## In5AlP4As2 (Cm, No. 8), nitrogen on the phosphorus site (site 2 of 3), 1/12 substitution
r2SCAN results
calculated largest E_g near the Fermi energy: 0.621 eV
calculated gap between the highest occupied and lowest unoccupied levels: 0.621 eV

## K2NiF4 (Fmmm, No. 69)
PBEsol+U results
calculated gap between the highest occupied and lowest unoccupied levels: 5.474 eV

## YSc3In2N6 (Pmm2)
PBEsol results
CBM effective mass: 0.39 m0

## AuCu3, film with its surfaces parallel to the (111) planes, about 11 Å thick, with silver in place of the outermost copper
PW91 results
calculated band-gap energy: 0.0 eV

## InGa2Sb3 (Imm2), (010) surface, 20.2 Å film
PBE results
VBM depth below vacuum: 4.5 eV

## SrCaTi2O6, film with its surfaces parallel to the (100) planes, about 8 Å thick, with sulfur in place of the outermost oxygen
r2SCAN+D3(BJ)-ATM results
calculated E_g^dir: 1.691 eV

## Li2MnFeV2O8 (C2/m)
r2SCAN results
net magnetic moment μ: 0.6 μB per atom

## wurtzite AlP (P6_3mc, No. 186)
PBE+D3(BJ) results
calculated band-gap energy: 1.9 eV
experiment: AlP (phase not stated): band gap 2.5 eV (at 0 or 4 K)

## InAlO3 (R3m), (11-20) surface, 11.5 Å film
r2SCAN results
electron affinity (EA): 4.6 eV

## Ga3PAsSb (P3m1)
PET-OMAD-S (machine-learned potential) results
enthalpy of formation: -0.2 eV per atom

## ScAl2InN4 (R-3m, No. 166)
MACE-MPA-0 (machine-learned potential) results
V/N: 10 A^3/atom

## AuCdSn2 (P-3m1, No. 164), (10-10)-oriented surface, thickness t = 7.8 Å
PBE results
remark: doubtful: it includes the strain energy of another functional's geometry
surface energy: 0.5 J/m^2

## α-cristobalite SiO2 (P43212), (100) surface, 5.0 Å film
PBEsol results
avg. NN distance r_NN: 1.632 Å
slab thickness between the outermost nuclei: 2.129 Å
minimum distance between any two atoms: 1.618 Å

## SnGe (R-3m, No. 166), (11-20)-oriented surface, slab thickness 4.3 Å, H-passivated
LDA results
calculated band-gap energy: 1.4 eV

## HfZr (P-6m2), (11-20) surface, 7.9 Å film
AM05 results
remark: doubtful
N(E) within ~0.2 eV of E_F: 0.908 states/eV per atom

## NbMoS4 (P-6m2), under +3% of biaxial strain in the (0001) plane
SCAN results
remark: doubtful
N(E) within ~0.4 eV of E_F: 0.365 states/eV per atom